Calculated properties

When Hf3PSe3 (I4132) is calculated with r2SCAN, the energy of formation is -1.49 eV per atom. When BaCrOsO6 (No. 149) is calculated with r2SCAN shifted to the HSE06 gap, the refractive index at long wavelengths is 2.96, the electronic permittivity is 8.75, the birefringence at long wavelengths is 1.028, the birefringence at 589 nm is 1.738, the onset of direct absorption at 1 per μm is 1.31 eV and the calculated onset above band gap is 0.29 eV. When Au2AlSn (No. 11) is calculated with r2SCAN, the elastic constant (C11) is 131 GPa, the elastic constant (C12) is 106 GPa, the elastic constant (C13) is 73.9 GPa, the elastic constant (C22) is 136 GPa, the elastic constant (C23) is 81.8 GPa and the elastic constant (C33) is 108 GPa. We ran r2SCAN on Bi2MgAlO6 (No. 14) and found that its mean Bader basin volume (Bi) is 15.6 Å³, its mean Bader basin volume (Mg) is 4.5 Å³, its mean Bader basin volume (Al) is 3.2 Å³ and its mean Bader basin volume (O) is 12.5 Å³. When Ti3RuO8 (No. 71) is calculated with r2SCAN, the shear modulus is 110 GPa, the Young's modulus is 286 GPa, the Poisson ratio is 0.30, the density is 4.91 g/cm³, the hydrostatic bulk modulus is 241 GPa and the universal anisotropy index is 1.6. When HfPt9Sn2 (No. 123) is calculated with r2SCAN, the resistivity times mean free path along worst axis is 50.3 ×10⁻¹⁶ Ω m². When K3RuBr6 (No. 14) is calculated with r2SCAN+rVV10, the volume is 31.3 Å³ per atom. When CaBr2·6H2O (No. 150) is calculated with r2SCAN+rVV10, the bulk modulus is 26 GPa. When La6SiSe3S2 (No. 12) is calculated with r2SCAN+rVV10, the reflectance (450 nm) is 22 %, the reflectance (550 nm) is 22 %, the reflectance (633 nm) is 26 % and the reflectance (650 nm) is 28 %. We ran r2SCAN on Mg3Zr2 (R-3m) and found that its calculated band gap is 0.00 eV. When CuAlCr4S8 (No. 216) is calculated with r2SCAN, the mean electron mass is 0.76 electron masses. When Ca2CuAu (No. 38) is calculated with r2SCAN, the resistivity times mean free path along worst axis is 19.3 ×10⁻¹⁶ Ω m². We ran r2SCAN on Sc5MgCo4 (No. 123) and found that its interband ε2 (3 eV) is 15 and its interband ε2 (5 eV) is 9.0. When Mn2GeO4 (Pbam) is calculated with r2SCAN+U, the elastic constant (C44) is 86.3 GPa, the elastic constant (C55) is 40.1 GPa and the elastic constant (C66) is 85.6 GPa. We ran r2SCAN on the Mössbauer signal from 193Ir nuclei in Co13Ir2 (No. 2) and found that its isomer shift against Ir metal (Ir) is 0.84 mm/s. We ran r2SCAN+rVV10 on Ba2SnAsP (No. 11) and found that its energy of formation is -0.99 eV per atom. When ordered ZnSn0.5Si0.5As2 (No. 121) is calculated with r2SCAN, the hole mass (in the ab plane) is 0.32 m_e and the hole mass (along c) is 0.38 m_e. When RhAuZn (No. 194) is calculated with r2SCAN (remark: metallic, and in good metals electrons carry most of the heat), the bulk over shear modulus is 4.60, the longitudinal sound speed is 4.06 km/s, the transverse sound speed is 1.66 km/s, the mean sound speed is 1.88 km/s, the Debye temperature is 228 K and the minimum lattice thermal conductivity is 0.68 W/(m K). When CaCd5O6 (No. 12) is calculated with r2SCAN shifted to the HSE06 gap, the refractive index at long wavelengths is 2.18, the electronic permittivity is 4.77, the refractive index at 589 nm is 2.31, the birefringence at long wavelengths is 0.002, the birefringence at 589 nm is 0.002 and the onset of direct absorption at 1 per μm is 2.75 eV. When MgAu4Al (No. 12) is calculated with r2SCAN, the states at the Fermi level per eV per atom of its element (Au 5d) is 0.057 and the states at the Fermi level per eV per atom of its element (Al 3p) is 0.31. When Pd6P (P21/c) is calculated with r2SCAN (remark: metallic, and in good metals electrons carry most of the heat), the bulk over shear modulus is 5.37, the longitudinal sound speed is 4.41 km/s, the transverse sound speed is 1.70 km/s, the mean sound speed is 1.93 km/s, the Debye temperature is 233 K and the minimum lattice thermal conductivity is 0.71 W/(m K). We ran r2SCAN on MgTiPt2 (No. 123) and found that its interband ε2 (3 eV) is 13 and its interband ε2 (5 eV) is 10. We ran r2SCAN on Li6Pd2O7 (No. 2) and found that its hole mass (at 6° from a) is 1.7 m_e, its hole mass (at 21° from [011]) is 2.8 m_e and its hole mass (at 10° from [01−1]) is 7.8 m_e. When Ca3SeO6 (No. 14) is calculated with r2SCAN, the hole mass (at 16° from the normal to the ab plane) is 4.3 m_e, the hole mass (along b) is 5.6 m_e and the hole mass (at 16° from a) is 8.5 m_e.